Compound, Space group, Method, Result
tetragonal Mg3Ag2Al, P4/mmm, DFT-r2SCAN, interband part of Im ε(ω) at a photon energy of 3 eV 5.7; interband part of Im ε(ω) at a photon energy of 5 eV 1.5
orthorhombic La3BO3N2, Pnma, r²SCAN shifted to the HSE06 gap, "na(589 nm) 2.28; refractive index n along [010] at λ = 589 nm 2.28; n (E ∥ c, λ = 589 nm) 2.37"
hexagonal V4InSnC2, P-6m2, DFT-r2SCAN, G 94.7 GPa; Young's modulus E 234 GPa; Poisson's ratio (μ) 0.23; density 7.18 g/cc; B 146 GPa; elastic anisotropy index Aᵁ 0.02
C14H32Br6P2Se, P-1, r²SCAN+SOC, r²SCAN energy gap with spin-orbit interaction 2.28 eV
Hf2IrGe, P21/m, DFT-r2SCAN, germanium 4p occupation number per atom 3.2; centre of gravity of the occupied Ge 4p states with respect to the Fermi energy -3.39 eV
trigonal Rb2SeF6, P-3m1, r²SCAN shifted to the HSE06 gap, "refractive index perpendicular to the c axis at 589 nm 1.66; n (E ∥ c, λ = 589 nm) 1.64"
trigonal CuNb2Te4, P3m1, r²SCAN+rVV10, computed energy band gap 0.0 eV
orthorhombic LaRuSn, Pnma, DFT-r2SCAN, interband part of Im ε(ω) at a photon energy of 0.5 eV 34; interband part of Im ε(ω) at a photon energy of 0.75 eV 24; interband part of Im ε(ω) at a photon energy of 1 eV 22; interband part of Im ε(ω) at a photon energy of 1.25 eV 23; interband part of Im ε(ω) at a photon energy of 1.5 eV 22; interband part of Im ε(ω) at a photon energy of 2 eV 14